Task: estimate the DFT-HSE06 result for the (10-11) surface of rhombohedral AgPd<sub>2</sub>Y<sub>4</sub> [R-3m] (slab thickness = 8.4 Å).
Answer: calculated band gap 0.00 eV

Task: estimate the MS-B86bl result for tetragonal InRh<sub>2</sub>La<sub>2</sub> [P4/mbm].
Answer: calculated band gap 0.00 eV

Q: What does DFT-HSE06 give for the (001) surface of NbRhNi2 [Pmmn] (9.2 Å film)?
A: The calculated band gap is 0.00 eV.

Task: estimate the BEEF-vdW result for the (001) surface of monoclinic PbY<sub>2</sub>Te<sub>4</sub> [C2/m] (slab thickness = 13.6 Å).
Answer: calculated band gap 0.50 eV

Task: estimate the DFT-HSE06 result for orthorhombic Cu<sub>2</sub>SiSeTe<sub>2</sub> [Cmc2<sub>1</sub>].
Answer: calculated band gap 1.15 eV

Q: What does DFT-HSE06 give for the (110) surface of tetragonal Co<sub>2</sub>Mo<sub>2</sub>W [I4mm] (slab thickness = 4.4 Å)?
A: The calculated band gap is 0.00 eV.

Q: What does GW (G0W0 from HSE06) give for orthorhombic Li<sub>4</sub>GeO<sub>4</sub> (lithium orthogermanate) [Cmcm]?
A: The calculated band gap is 7.68 eV.

Q: What does HISS give for monoclinic Sn<sub>4</sub>TiSe<sub>10</sub> [C2/m]?
A: The calculated band gap is 1.00 eV.

Q: What does DFT-PBEsol give for a sheet of Mo4Te5Se2S?
A: The calculated band gap is 1.25 eV.

Task: estimate the DFT-HSE06 result for the (001) surface of tetragonal Ti<sub>4</sub>TaC<sub>5</sub> [I4/m] (slab thickness = 8.7 Å).
Answer: calculated band gap 0.00 eV

Task: estimate the PBEsol+DMFT result for the (001) surface of orthorhombic PdCrAs [Pnma] (slab thickness = 7.5 Å).
Answer: calculated band gap 0.00 eV

Task: estimate the DFT-HSE06 result for the (100) surface of Zr2Co2Au [P4/mbm] (6.9 Å film).
Answer: calculated band gap 0.00 eV

Task: estimate the mBJ result for 9R-barium metagermanate.
Answer: calculated band gap 3.53 eV

Q: What does vdW-DF3-opt2 give for the (010) surface of orthorhombic ZnZr<sub>2</sub>Si [Amm2] (slab thickness = 3.8 Å)?
A: The calculated band gap is 0.00 eV.

Q: What does DFT-HSE06 give for the (001) surface of orthorhombic FeSr<sub>2</sub>O<sub>3</sub> [Immm] (slab thickness = 12.4 Å) (remark: doubtful)?
A: The calculated band gap is 1.39 eV.

Q: What does HSE12s give for the (010) surface of orthorhombic Mo<sub>2</sub>Si<sub>3</sub>C<sub>5</sub> [Imm2] (slab thickness = 15.3 Å)?
A: The calculated band gap is 0.00 eV.